DFT results

At the PET-OMat-S (machine-learned potential) level, HfAu2Cu (P4/mmm) (remark: without LO-TO splitting) shows a highest zone-center phonon of 156 cm⁻¹.
According to DFT-PBEsol, B3PAsSb (Imm2) (remark: without LO-TO splitting) has a highest zone-center phonon of 722 cm⁻¹.